Simulation summary

InSc$_{2}$Mg (space group No. 225), calcium substituting for magnesium (Ca$_{Mg}$), 1 in 8 | HSE06 hybrid DFT | ΔE$_{sub}$: 1.17 eV
HP2-SiS2 (space group P21/c), Fe substituting for Si (site 2 of 3), 1 in 12 | MACE-MPA-0+D3(BJ) (machine-learned potential) | ΔE$_{sub}$: 1.87 eV
GaIn$_{2}$As$_{2}$Sb (space group No. 1), tin substituting for gallium (Sn$_{Ga}$) (next to 3 As and 1 Sb), 1 in 6 | HSE06 hybrid DFT | ΔE$_{sub}$: 0.99 eV
Sn$_{8}$CuY$_{4}$ (space group No. 25), scandium substituting for yttrium (Sc$_{Y}$) (site 3 of 4), 1 in 8 | r2SCAN meta-GGA | ΔE$_{sub}$: 0.60 eV
TeSe$_{2}$ (space group No. 5), gallium substituting for tellurium (Ga$_{Te}$), 1 in 8 | HSE06+D3(BJ) | ΔE$_{sub}$: -0.59 eV
ordered Hf$_{0.2}$Ti$_{0.8}$Te$_{2}$ (space group No. 164), arsenic substituting for tellurium (As$_{Te}$) (site 5 of 5), 1 in 30 | rVV10 | ΔE$_{sub}$: 0.62 eV
Sn$_{6}$Ru$_{4}$Y (space group No. 121), indium substituting for tin (In$_{Sn}$) (site 1 of 2), 1 in 18 | r2SCAN+D3(BJ) | ΔE$_{sub}$: 0.79 eV
ordered Si$_{0.5}$Ge$_{0.5}$ (space group No. 146), cobalt substituting for silicon (Co$_{Si}$) (site 3 of 4), 1 in 24 | DFT-LDA (remark: doubtful: it includes the strain energy of another functional's geometry) | ΔE$_{sub}$: 1.65 eV
Sr2CaCu2 (space group P4/mbm), La substituting for Ca, 1 in 6 | N12 | ΔE$_{sub}$: 0.25 eV
AgCN$_{4}$H$_{4}$ (space group No. 2), mercury substituting for silver (Hg$_{Ag}$), 1 in 4 | SevenNet-0+D3(BJ) (machine-learned potential) | ΔE$_{sub}$: 0.10 eV
Au$_{3}$PdHf$_{2}$ (space group No. 99), zirconium substituting for hafnium (Zr$_{Hf}$) (next to 9 Au and 1 Pd), 1 in 8 | MACE-MPA-0 (machine-learned potential) | ΔE$_{sub}$: 0.00 eV
Au6Si (space group P4/mmm), Cu substituting for Au (site 2 of 3), 1 in 24 | PET-OMAD-S (machine-learned potential) | ΔE$_{sub}$: 0.04 eV